Computed values

Compound  Symmetry  System  Theory  Remark  Result  experimental value
β-cristobalite silica  I-42d, #122  -  MACE-MPA-0 (machine-learned potential)  -  elastic constant C44 21.21 GPa; Poisson's ratio (Hill average) 0.069; longitudinal speed of sound in a polycrystal 5.558 km/s; transverse speed of sound in a polycrystal 3.782 km/s; elastic Debye temperature 489.3 K  SiO2 (amorphous): Poisson's ratio = 0.17 (glass), longitudinal speed of sound = 5968 m/s (293 K), Debye temperature = 495 K (from elastic constants, from low-temperature elastic constants); SiO2 (amorphous, fused quartz): transverse speed of sound = 3764 m/s
ScLaAl2O6  P-3m1, #164  -  SevenNet-l3i5+D3(BJ) (machine-learned potential)  -  elastic constant C44 117.0 GPa; Poisson's ratio (Hill average) 0.326; longitudinal speed of sound in a polycrystal 7.266 km/s; transverse speed of sound in a polycrystal 3.691 km/s; elastic Debye temperature 541.3 K  -
ScMn3Ag12  P4/mmm, #123  -  MACE-MPA-0 (machine-learned potential)  not the ground state  elastic constant C44 42.24 GPa; Poisson's ratio (Hill average) 0.362; longitudinal speed of sound in a polycrystal 3.637 km/s; transverse speed of sound in a polycrystal 1.693 km/s; elastic Debye temperature 217.4 K  -
NaSbSe2  R-3m, #166  -  PET-OMat-S (machine-learned potential)  -  elastic constant C44 19.12 GPa; Poisson's ratio (Hill average) 0.264; longitudinal speed of sound in a polycrystal 3.635 km/s; transverse speed of sound in a polycrystal 2.058 km/s; elastic Debye temperature 228.7 K  -
Cs3BiAs6Se12  P-3  -  PET-OMat-S (machine-learned potential)  -  elastic constant C44 3.42 GPa; Poisson's ratio (Hill average) 0.243; longitudinal speed of sound in a polycrystal 1.975 km/s; transverse speed of sound in a polycrystal 1.150 km/s; elastic Debye temperature 115.9 K  -
ordered Mg1.5Hg0.5Au  P4/mmm, #123  keeping the Mg3IrAu2 lattice  PET-OMat-S (machine-learned potential)  -  elastic constant C44 64.13 GPa; Poisson's ratio (Hill average) 0.359; longitudinal speed of sound in a polycrystal 3.873 km/s; transverse speed of sound in a polycrystal 1.818 km/s; elastic Debye temperature 237.0 K  -
Zr2Nb3CrN6  P3m1  -  MACE-MPA-0 (machine-learned potential)  -  elastic constant C44 149.5 GPa; Poisson's ratio (Hill average) 0.336; longitudinal speed of sound in a polycrystal 7.383 km/s; transverse speed of sound in a polycrystal 3.669 km/s; elastic Debye temperature 551.4 K  -
TlRhSe2  R-3m, #166  -  PET-OMat-S (machine-learned potential)  -  elastic constant C44 18.74 GPa; Poisson's ratio (Hill average) 0.302; longitudinal speed of sound in a polycrystal 2.987 km/s; transverse speed of sound in a polycrystal 1.590 km/s; elastic Debye temperature 184.9 K  -
NbPtIn  P-62m, #189  -  MACE-MPA-0 (machine-learned potential)  -  elastic constant C44 55.59 GPa; Poisson's ratio (Hill average) 0.372; longitudinal speed of sound in a polycrystal 4.067 km/s; transverse speed of sound in a polycrystal 1.837 km/s; elastic Debye temperature 236.3 K  -
Sc5Ir4Pd  P4/mmm, #123  -  MACE-MPA-0 (machine-learned potential)  -  elastic constant C44 73.10 GPa; Poisson's ratio (Hill average) 0.326; longitudinal speed of sound in a polycrystal 4.594 km/s; transverse speed of sound in a polycrystal 2.334 km/s; elastic Debye temperature 302.6 K  -
CoNi3Cu4  R3m, #160  -  MACE-MPA-0 (machine-learned potential)  -  elastic constant C44 57.71 GPa; Poisson's ratio (Hill average) 0.310; longitudinal speed of sound in a polycrystal 5.401 km/s; transverse speed of sound in a polycrystal 2.834 km/s; elastic Debye temperature 419.6 K  -
Ga5Al2As4P3  R3m, #160  -  PET-OMAD-S (machine-learned potential)  -  elastic constant C44 34.76 GPa; Poisson's ratio (Hill average) 0.264; Vickers hardness (empirical estimate) 5.990 GPa; longitudinal speed of sound in a polycrystal 5.328 km/s; transverse speed of sound in a polycrystal 3.016 km/s; elastic Debye temperature 358.4 K  -